wurtzite SiGe [P63mc, No. 186], +3.6% shear strain between [11-20] and [0001]; DFT (r2SCAN); calculated lowest direct bandgap 0.720 eV
BNbO4 [F-43m, No. 216]; DFT (LDA); calculated lowest direct bandgap 4.792 eV
CaCd2ZnSe4 [R3m], at 2 GPa; hybrid DFT (HSE06); calculated lowest direct bandgap 1.835 eV
CdGaAsSe [R3m, No. 160]; LMBJ; calculated lowest direct bandgap 1.254 eV
HgZn5S4Te2 [R3, No. 146], +4.5% shear strain between [11-20] and [0001]; hybrid DFT (HSE06); calculated lowest direct bandgap 1.513 eV; E_strain 3.343 meV per atom; shearing stress 0.998 GPa
Sn2PbSi5 [P-42m, No. 111]; hybrid DFT (HSE06); calculated lowest direct bandgap 0.542 eV; isotropic shear modulus μ (Hill approximation) 45.06 GPa; Young's modulus (Voigt–Reuss–Hill average) 110.7 GPa; single-crystal elastic constant C11 112.0 GPa; single-crystal elastic constant C12 45.17 GPa; single-crystal elastic constant C13 46.13 GPa
CsLiTe [Pnma]; DFT (PBEsol); calculated lowest direct bandgap 2.292 eV
CsLaSeTe [R3m, No. 160]; hybrid DFT (HSE06); calculated lowest direct bandgap 2.892 eV; hole conductivity effective mass (directional harmonic mean) 0.545 m_0